Computed values

r2SCAN+rVV10 predicts that a surface Si atom (bonded to 3 N, and to N of the adsorbate; 0.2 Å below the adsorbate-free surface's top heavy atom; one of 2 alike) beside reacted SiH(NMe2)3 (split into C6H18N3Si (on N and Si) and H (on N)) on clean β-Si<sub>3</sub>N<sub>4</sub>(0001) surface (adsorption density 0.67 nm⁻²) (remark: the surface is metastable, as it has a lower form; other products may be lower) has a length of the shortest silicon–nitrogen bond of 1.71 Å, a Si-N bond length (max) of 1.78 Å and a Si–N bond length to the adsorbate of 1.80 Å.